Calculated properties

compound & case & functional & remark & base-10 logarithm of the reactive sticking coefficient, 400 °C \\
\hline
bare Mo(110) surface & reaction MoOCl4 → MoOCl3* + Cl* at a full inhibitor layer of bis(dimethylamino)dimethylsilane (bound by SiMe2(NMe2)2 → SiC6H17N2* + ½ H2; 2.0 per nm²), cell footprint 1.54 nm², gas pressure set to 10 Pa & transition-state theory on optB88-vdW//r2SCAN+rVV10 & not checked against measurements; an upper limit; the inhibitors move aside, over an unknown barrier; with estimated vibrations & 0.0 \\